According to r²SCAN+rVV10, a free-standing (010) slab of polar orthorhombic (Pca21) ZrO2 with 6 cation layers (top and bottom surfaces each with 2 adsorbed HF per 27 Å² cell, polar direction c) (remark: the same calculation in HSE06 missed its lab check; sensitive to the arrangement of H; the k-mesh can miss a band edge) has an ionization energy from the bulk VBM at the surface with the higher vacuum level of 7.28 eV and a bulk-referenced ionization potential on the side with the lower vacuum level of 7.13 eV.
At the r²SCAN+rVV10 level, a free-standing Hf0.5Zr0.5O2 slab (parent phase: tetragonal P42/nmc, orientation: (100), cation layers: 8) (indices defined for lattice constants 3.6, 3.6, 5.2 Å, hafnium and zirconium occupying alternate planes, double-sided adsorption with 5 H2O per side in a 37 Å² cell) (remark: the same calculation in HSE06 missed its lab check; some molecules are loosely bound and turn easily; sensitive to the arrangement of H; the k-mesh can miss a band edge) shows an ionization energy from the bulk VBM at the surface with the higher vacuum level of 6.21 eV and a bulk-referenced ionization potential on the side with the lower vacuum level of 5.55 eV.
According to r²SCAN+rVV10, a free-standing (001) film of 6 cation layers cut from polar orthorhombic (Pca21) HfO2 (polar axis c, with 1 × (OH⁻ added on the positive face and H⁺ added on the negative face) per 26 Å² cell) (remark: the same calculation in HSE06 missed its lab check; sensitive to the arrangement of H; the k-mesh can miss a band edge) has a bulk-referenced ionization potential of the positively polarized surface of 6.93 eV and a depth of the bulk valence band maximum below the vacuum level of the negative polar face of 6.82 eV.
At the HSE06 on r²SCAN+rVV10 geometries level, a free-standing α-Al2O3(01-12) slab (corundum, R-3c) with 3 cation layers (indexed with a = 4.8 Å, b = 4.8 Å, c = 13.0 Å, no adsorbates) (remark: this method missed its lab check; the k-mesh can miss a band edge) shows an ionization energy from the bulk VBM at the surface with the higher vacuum level of 9.71 eV and a bulk-referenced ionization potential on the side with the lower vacuum level of 7.78 eV.